DFT results

HfVGe4 (C2/m, no. 12) by PET-OMat-S (machine-learned potential) → average volume per atom 16.5 Å³/atom
Mg5CdPt4Au2 (I4/mmm, no. 139), at p = 5 GPa by r2SCAN+rVV10 → density of states within about 0.4 eV of the Fermi energy 0.226 states/eV per atom
Rh3Ag2Sb (P-3m1) by HSE06 → average volume per atom 15.7 Å³/atom
Au2Cu3In (P-6m2, no. 187), fixed Au2Ag3In cell by PBEsol (remark: doubtful: a control may not isolate what it is meant to, or may not be quite as described) → density of states within about 0.2 eV of the Fermi energy 0.314 states/eV per atom, direction-averaged Drude plasma frequency 6.969 eV, free-carrier plasma energy in the ab plane 7.392 eV, c-axis Drude plasma frequency 6.035 eV, bulk resistivity × MFP, directional mean 10.35 10⁻¹⁶ Ω m², in-plane ρλ product 9.088 10⁻¹⁶ Ω m²
Al6As5Sb (P3m1, no. 156), (0001) plane strained biaxially by +3% by r²SCAN → lowest ω_opt(Γ) (< 0 if imaginary) 44.13 1/cm, lattice thermal conductivity at 300 K, averaged over x, y and z 39.41 W/(m·K), in-plane (⊥ c) lattice thermal conductivity at 300 K 47.88 W/(m·K), isotopically pure lattice thermal conductivity κ_pure at 300 K, averaged over x, y and z 39.77 W/(m·K)
AlB3N4 (P-43m, no. 215) by r²SCAN → calculated direct band gap 4.161 eV
LuScAu2O6 (P2/m, no. 10), (100) plane strained biaxially by +3% by r2SCAN+SOC → calculated direct band gap 0.578 eV
SrMgAg2AlIn (C2/m, no. 12) by r²SCAN → ρ 5.489 g/cm3, average nearest-neighbor distance 2.837 Å, lattice constant a 17.20 Å, lattice parameter b 4.637 Å, cell parameter along the c axis 8.043 Å, conventional unit-cell parameter β 117.7 degrees